Simulation summary

ZrTi2GaC in P4/mmm, No. 123
functional: r²SCAN
product of resistivity and electron mean free path along the least favourable axis: 21.2 ×10⁻¹⁶ Ω m²
current spin polarization: -46 %

Cu3Au12In in P4/mmm, No. 123
functional: r²SCAN
σ_abs/V for a small spherical nanoparticle in water at λ = 400–700 nm: 27 μm²/μm³
σ_abs/V for a small spherical nanoparticle in water at λ = 700–1350 nm: 1.2 μm²/μm³